Computed values

K4SrU3O12 (space group Im-3m), (210) surface
functional: r2SCAN meta-GGA
remark: perhaps lowered by a distortion
surface energy: 0.8 J/m2

Na2HfO3 (space group C2/m)
functional: G0W0@r²SCAN (with r²SCAN's spin-orbit coupling added)
calculated least direct gap by G0W0 with spin-orbit coupling: 7.32 eV
calculated excess of the least direct gap over the band gap by G0W0 with spin-orbit coupling: 0.00 eV

orthorhombic cerium molybdenum nitride CeMoN2 (space group Pnma, No. 62)
functional: r2SCAN meta-GGA
bulk modulus: 232 GPa

(130)-oriented orthorhombic zirconium beryllium nitride Zr4BeN2 surface (space group Cmcm, No. 63)
functional: r2SCAN meta-GGA
work function: 3.6 eV